Ti3MoRh2 (P-3m1)
functional: DFT-PBEsol
density of states within about 0.4 eV of the Fermi level: 0.551 states/eV per atom
shear modulus (Hill average): 89.69 GPa
Young's modulus (Hill average): 235.4 GPa
elastic constant C11: 321.4 GPa
elastic constant C12: 148.7 GPa
elastic constant C13: 156.5 GPa

Mn2FeSn3 (Cmmm)
functional: DFT (LDA)
density of states within about 0.4 eV of the Fermi level: 0.712 states/eV per atom
spin polarisation near the Fermi level: -22.65 %
largest spin moment on one atom: 2.343 μB

Sn3Sb2As (I4/mmm), neutral Sn vacancy (next to 1 As and 5 Sb), 30-atom cell
functional: DFT-PBEsol
density of states within about 0.4 eV of the Fermi level: 0.515 states/eV per atom

FeCo5 (R32, No. 155), Cr(Fe) defect, 1 in 4
functional: DFT-r2SCAN
density of states within about 0.4 eV of the Fermi level: 0.987 states/eV per atom
spin polarisation near the Fermi level: -59.38 %
net spin moment of the cell: 45.01 μB
largest spin moment on one atom: 2.821 μB

TiPt3Si6 (P3m1, No. 156)
functional: DFT-HSE06
density of states within about 0.4 eV of the Fermi level: 0.295 states/eV per atom

Fe13Ge3 (Pm-3m, No. 221)
functional: v2-sregTM
density of states within about 0.4 eV of the Fermi level: 0.835 states/eV per atom
spin polarisation near the Fermi level: -31.75 %
largest spin moment on one atom: 2.571 μB

Bi3Te2Se2 (C2/m, No. 12)
functional: DFT-PBEsol
density of states within about 0.4 eV of the Fermi level: 0.369 states/eV per atom
shear modulus (Hill average): 10.57 GPa
Young's modulus (Hill average): 28.51 GPa
Poisson's ratio (Hill average): 0.349

In3Te4 (R-3m), Cr substituting for In (site 1 of 2), 1 in 12
functional: vdW-DF-cx
density of states within about 0.4 eV of the Fermi level: 0.303 states/eV per atom
spin polarisation near the Fermi level: 10.44 %
net spin moment of the cell: 3.732 μB
largest spin moment on one atom: 3.696 μB

CoCuAl4 (P3m1, No. 156), V(Al)⁰ defect (next to 12 Al), 24-atom cell
functional: DFT-HSE06
density of states within about 0.4 eV of the Fermi level: 0.309 states/eV per atom
spin polarisation near the Fermi level: -12.67 %
largest spin moment on one atom: 1.726 μB

Ti6Ge2Si (P31m, No. 157), Ti(Ge)⁰ defect, 54-atom cell
functional: HISS
density of states within about 0.4 eV of the Fermi level: 0.424 states/eV per atom

WRu5Si4 (P4/mmm)
functional: DFT-r2SCAN
density of states within about 0.4 eV of the Fermi level: 0.284 states/eV per atom

NbIrCo4 (F-43m, No. 216)
functional: DFT (LDA)
density of states within about 0.4 eV of the Fermi level: 1.501 states/eV per atom
spin polarisation near the Fermi level: -42.65 %
largest spin moment on one atom: 1.187 μB

Ba2SrMg (P4/mmm, No. 123), Pb(Mg) defect, 1 in 8
functional: DFT-HSE06
density of states within about 0.4 eV of the Fermi level: 0.998 states/eV per atom

A15 Nb3Ga (Pm-3n, No. 223)
functional: DFT-r2SCAN
density of states within about 0.4 eV of the Fermi level: 1.186 states/eV per atom

Ba2Pd6SnP (R-3m), neutral Ba vacancy, 30-atom cell
functional: DFT-r2SCAN
remark: doubtful: the average over energy may be far from the value at the Fermi level itself, and can even change the other way
density of states within about 0.4 eV of the Fermi level: 0.357 states/eV per atom

Pt5SSe5Te4 (P3m1, No. 156)
functional: HISS
density of states within about 0.4 eV of the Fermi level: 0.203 states/eV per atom